At the hybrid DFT (HSE06) level, BrPS$_{2}$Zn$_{4}$ [Pc, No. 7] shows a calculated minimum direct band gap of 3.06 eV and a bandgap calculated with spin–orbit coupling (SOC) of 3.04 eV.
At the hybrid DFT (HSE06) level, Ca$_{2}$O$_{6}$PbZr [P2$_{1}$/c, No. 14] shows a calculated minimum direct band gap of 4.06 eV and a bandgap calculated with spin–orbit coupling (SOC) of 3.82 eV.
At the hybrid DFT (HSE06) level, tetragonal As$_{2}$O$_{5}$ shows a calculated minimum direct band gap of 3.79 eV.
According to hybrid DFT (HSE06), CsS$_{3}$Se$_{3}$ [P$\bar{1}$, No. 2] has a calculated minimum direct band gap of 2.06 eV.